We ran HISS on the (010) surface of MgHgS2 (space group Cm) (3.8 Å film) (remark: doubtful: it includes the strain energy of another functional's geometry) and found that its surface energy is 0.32 J/m^2. When the (100) face of Ga$_{2}$ZrSc$_{2}$ (space group P4/mbm) (film thickness 11.4 Å) is calculated with LDA (remark: doubtful: it includes the strain energy of another functional's geometry), the surface energy is 1.87 J/m^2. When the (110) face of SnInAu (space group F-43m) (film thickness 4.7 Å) is calculated with PET-OMat-S (machine-learned potential), the surface energy is 0.44 J/m^2. We ran HSE06 on the (101) face of Au$_{4}$Nb (space group I4/mmm) (film thickness 8.6 Å) (remark: doubtful: it includes the strain energy of another functional's geometry) and found that its surface energy is 1.42 J/m^2. When the (0001) face of PtRh$_{2}$ (space group P-3m1) (film thickness 19.9 Å) is calculated with HSE03+SOC (remark: doubtful: it includes the strain energy of another functional's geometry), the surface energy is 2.43 J/m^2. When the (100) surface of VW8 (space group I4/mmm) (18.8 Å film) is calculated with MACE-MPA-0 (machine-learned potential), the surface energy is 4.17 J/m^2. When the (010) face of NbTa$_{2}$P (space group Cmcm) (film thickness 14.4 Å) is calculated with r2SCAN, the surface energy is 2.71 J/m^2. We ran PBEsol on the (10-10) face of Cr$_{4}$Mo$_{3}$V$_{2}$ (space group P-3m1) (film thickness 10.9 Å) and found that its surface energy is 3.47 J/m^2. When the (010) surface of AgGaO2 (space group Pna21) (14.2 Å film) is calculated with PBEsol, the surface energy is 1.05 J/m^2. When the (110) face of FeZr$_{3}$N (space group Cmcm) (film thickness 12.5 Å) is calculated with r2SCAN, the surface energy is 2.06 J/m^2. When the (010) face of In$_{3}$ScY$_{2}$Se$_{6}$ (space group C2/m) (film thickness 12.0 Å) is calculated with PBEsol, the surface energy is 0.66 J/m^2. When the (010) face of WCs$_{2}$O$_{2}$F$_{4}$ (space group C2/m) (film thickness 9.2 Å) is calculated with r2SCAN+rVV10 (remark: doubtful: it includes the strain energy of another functional's geometry), the surface energy is 0.31 J/m^2. When the (110) face of InRh$_{5}$Ta$_{4}$ (space group P4/mmm) (film thickness 6.1 Å) is calculated with WC (remark: doubtful: it includes the strain energy of another functional's geometry), the surface energy is 2.57 J/m^2. We ran HISS on the (110) face of GaMn$_{4}$Hf$_{5}$ (space group P4/mmm) (film thickness 4.5 Å) (remark: doubtful: it includes the strain energy of another functional's geometry) and found that its surface energy is 1.26 J/m^2. When the (0001) face of trigonal BiF$_{3}$ (film thickness 7.2 Å) is calculated with r2SCAN+SOC, the surface energy is 0.38 J/m^2. When the (010) face of Sc$_{2}$SiSe (space group Cmcm) (film thickness 10.4 Å) is calculated with r2SCAN, the surface energy is 0.31 J/m^2. We ran HSE06 on the (100) face of PdTi$_{2}$Si$_{2}$ (space group P4/mbm) (film thickness 9.3 Å) (remark: doubtful: it includes the strain energy of another functional's geometry) and found that its surface energy is 2.24 J/m^2. We ran HSE06 on the (100) face of Mo$_{4}$Nb (space group I4/m) (film thickness 10.6 Å) (remark: doubtful: it includes the strain energy of another functional's geometry) and found that its surface energy is 3.46 J/m^2. We ran N12-SX on the (110) surface of Zn2SeTe (space group I-42d) (18.6 Å film) (remark: doubtful: it includes the strain energy of another functional's geometry) and found that its surface energy is 0.29 J/m^2. We ran LDA on the (101) face of In$_{6}$Y (space group P4/nbm) (film thickness 7.7 Å) (remark: doubtful: it includes the strain energy of another functional's geometry) and found that its surface energy is 0.65 J/m^2. When the (100) surface of Sc5SiTe4 (space group I4/m) (9.1 Å film) is calculated with r2SCAN, the surface energy is 0.85 J/m^2. When the (001) surface of α-cristobalite SiO2 (space group P41212) (12.3 Å film) is calculated with HSE06, the surface energy is 2.14 J/m^2. Measurements on SiO2 (phase not stated) find a mean surface energy of 0.287 J/m². When the (11-20) face of ordered Ba$_{0.5}$Sr$_{0.25}$Ca$_{0.25}$ (space group R3m) (film thickness 4.2 Å) is calculated with rev-vdW-DF2 (remark: doubtful: it includes the strain energy of another functional's geometry), the surface energy is 0.42 J/m^2. When the (11-20) face of Cu$_{2}$SrSe$_{2}$ (space group P-3m1) (film thickness 6.2 Å) is calculated with N12 (remark: doubtful: it includes the strain energy of another functional's geometry), the surface energy is 0.30 J/m^2. When the (010) face of SnK$_{2}$RbSb$_{3}$ (space group Cm) (film thickness 10.8 Å) is calculated with PBEsol, the surface energy is 0.35 J/m^2. When the (10-10) face of Sn$_{3}$Rh$_{2}$IrSc$_{3}$ (space group P-62m) (film thickness 19.2 Å) is calculated with HSE06 (remark: doubtful: it includes the strain energy of another functional's geometry), the surface energy is 1.49 J/m^2. We ran PBEsol on the (11-20) face of InZnRhSr (space group R3m) (film thickness 4.4 Å) and found that its surface energy is 0.86 J/m^2. We ran r2SCAN on the (001) face of AgCo$_{4}$Se$_{8}$ (space group F-43m) (film thickness 5.0 Å) and found that its surface energy is 0.44 J/m^2. When the (010) face of Cu$_{5}$CoTi$_{6}$ (space group Cmm2) (film thickness 19.4 Å) is calculated with r2SCAN+rVV10, the surface energy is 2.05 J/m^2. We ran MEAM (force field) on the (110) face of Cu$_{2}$Pt$_{3}$ (space group P4/m) (film thickness 8.6 Å) and found that its surface energy is 2.02 J/m^2. We ran r2SCAN on the (100) face of Sn$_{2}$Cu$_{3}$Pd$_{4}$ (space group C2/m) (film thickness 8.0 Å) and found that its surface energy is 1.37 J/m^2. When the (0001) face of Ag$_{2}$Au$_{2}$Mg$_{3}$ (space group R-3m) (film thickness 20.1 Å) is calculated with r2SCAN, the surface energy is 0.97 J/m^2.